First-principles data

Formula, Symmetry, Case, Theory, Remark, Result
amorphous InGaZnO4 (quenching rate = 3 K/ps) containing one interstitial O2 molecule, -, "site bordering a void, geometry at charge 0: spin-triplet O2, both O atoms without metal bonds", HSE06 hybrid DFT, "a learned potential made the glass; not checked against measurements, and a related check on crystals missed; one site in one model", defect correlation energy U_eff -0.35 eV
Ta3Sn, Pm-3n, r2SCAN structure, r2SCAN + Boltzmann transport with a constant mean free path, this method missed its lab check, ordinary Hall coefficient for ω_cτ ≪ 1 at 295 K (R_H < 0 for electrons) 3.33 ×10⁻¹⁰ m³/C